Computed values

According to r²SCAN, H at the Σ17 (530)[001] STGB in bcc Mo (one solute atom per 0.87 nm²) (remark: this method missed its lab check) has a segregation energy from an interstitial site in bulk Mo (negative if bound) (most stable site) of -0.81 eV.
According to RPBE, O at the Mo(110)/TiN(111) coincidence interface with Ti-terminated TiN (one solute atom per 0.98 nm², matched at 14:13 surface cells, rotated by 0.8°, TiN strained by 0.2% and -2.7%) (remark: not checked against measurements; an idealized interface, with no sites tried inside the TiN) has a segregation energy from an interstitial site in bulk Mo (negative if bound) (most stable site) of -3.02 eV.